Calculated properties

1. 2H-WTe2 (P6_3/mmc), isolated sheet, 2 layers: HSE06@PBE IP 4.78 eV
2. zincblende AlP (F-43m): DFT-PBE lattice parameter a 5.505 angstrom; vs experiment: a = 5.46 Å (cubic)
3. Ga2Al3Sb5 (Cm), Sn_Sb (site 1 of 5), 1 in 15: DFT-r2SCAN lattice parameter a 7.559 angstrom, b-axis lattice constant 4.368 angstrom, lattice constant c 17.92 angstrom, ⟨d_NN⟩ (dopant site, 4-fold coordination) 2.635 angstrom, relative change in volume per atom 0.002 %
4. (110) B2 NiMn surface, 6.1 Å film: SevenNet-0 (machine-learned potential) surface energy γ 1.50 J m⁻²
5. (100) KMnP surface (P4/nmm), 3.8 Å film: DFT-PBE (remark: not the ground state) mean NN distance 2.548 angstrom, geometric slab thickness excluding atomic radii 2.905 angstrom, minimum atomic pair distance r_min 2.231 angstrom
6. Fe2As (P4/nmm), (001) surface, 11.5 Å film: DFT (LDA) (remark: doubtful: it includes the strain energy of another functional's geometry) surface energy γ 1.52 J m⁻²
7. HfTiAs2Br2 (Pm), sheet, 2 layers: DFT (LDA) (remark: doubtful) IP 4.31 eV
8. (100) Li3SbO4 surface (I4/mmm), 8.3 Å film: DFT-PBEsol surface energy γ 0.62 J m⁻²
9. MgGeO3 (Cm): PBE+D3(BJ) (remark: doubtful: it includes the strain energy of another functional's geometry) formation energy from the elements -1.99 eV/atom; vs experiment: MgGeO3 (phase not stated): formation enthalpy = -1208.3 kJ/mol, or -2.5046 eV/atom (298 K)
10. SiC (Cmc2_1), P_C (site 1 of 2), under +2% of biaxial strain in the (11-20) plane, 1 in 16: PBEsol+D3 calculated maximum bandgap in the neighbourhood of the Fermi energy 0.985 eV, calculated ε(lowest unoccupied) − ε(highest occupied) 0.000 eV; vs experiment: undoped SiC (6H): band gap = 3.03 eV (indirect; same value listed for 0 K and room temperature)
11. AgTa2Sb3 (P-4m2): DFT-PBEsol DOS within ~0.4 eV of E_F 0.484 states/eV per atom
12. (11-20) TaWN2 surface (P3m1), 7.6 Å film: DFT (LDA) DOS within ~0.2 eV of E_F 0.447 states/eV per atom
13. NiPtF6 (R-3): DFT (LDA) maximum site-projected spin moment 1.538 μB
14. AlGa3Sb4 (P3m1): DFT (LDA) (remark: doubtful: it includes the strain energy of another functional's geometry) ΔE_mix vs. P63mc AlSb and P63mc GaSb 2.087 meV atom⁻¹
15. Ti2VFe3 (P-3m1): DFT-PBEsol (remark: doubtful) DOS within ~0.4 eV of E_F 0.788 states/eV per atom, degree of spin polarisation around E_F 29.28 %
16. SiGe3N4O2 (P1), neutral V_Ge (site 3 of 3), 30-atom cell: PW91 (remark: doubtful) net magnetic moment of the simulation cell (spin only) 4 μB
17. Sc5N4P (R-3m), neutral V_Sc (site 3 of 3), 30-atom cell: DFT-PBE DOS within ~0.4 eV of E_F 0.107 states/eV per atom
18. γ-GaSe, neutral V_Ga (site 1 of 2), under +2% of biaxial strain in the (0001) plane, 28-atom cell, Se-rich: PBEsol+D3 (remark: doubtful: it includes the strain energy of another functional's geometry) defect formation energy 1.68 eV
19. (110) Ti2GaAl surface (Pmmm), 4.6 Å film: PBEsol+SOC work function 4.41 eV
20. Zn2Al3, slab cut parallel to the (010) plane, about 14 Å thick ({110} on the underlying cubic axes): DFT-PBEsol lattice parameter a 2.783 angstrom, b-axis lattice constant 4.809 angstrom, mean NN distance 2.749 angstrom, vertical distance between the top and bottom atoms 12.53 angstrom
21. (100) In3PAs2 surface (C2), 18.9 Å film: SCAN (remark: doubtful: it includes the strain energy of another functional's geometry) surface energy γ 0.63 J m⁻²
22. (110) NiSn surface (Pnma), 9.6 Å film: DFT-PBEsol work function 4.45 eV
23. (110) MoC surface (F-43m), 14.8 Å film: DFT-PBE calculated energy band gap 0.00 eV; vs experiment: bulk MoC (NaCl type, Fm-3m): band gap = 0 eV (a metal, no gap)
24. HfO2 (Pca21), (100) surface, 7.8 Å film: HSE06@PBE calculated minimum direct band gap 5.919 eV; vs experiment: bulk HfO2 (phase not stated): smallest direct gap = 5.9 eV